DFT results

formula, symmetry, system, method, remark, result
Cd3Ga8, "Immm, No. 71", -, r2SCAN+rVV10, -, density of states within about 0.4 eV of the Fermi level 0.329 states/eV per atom
CdHgSTe, "P3m1, No. 156", +0.5% uniaxial strain along [0001], Stillinger-Weber (force field), without LO-TO splitting, highest zone-center phonon 328 cm⁻¹
Ga2TeSe, "R3m, No. 160", "-2.25% biaxial strain in the (0001) plane, other dimensions held", MACE-MPA-0+D3(BJ) (machine-learned potential), -, lowest optical phonon at the zone centre (negative if imaginary) 52.91 cm⁻¹
rhombohedral CsGeBr3, -, -, PBEsol, -, electron effective mass 0.11 electron masses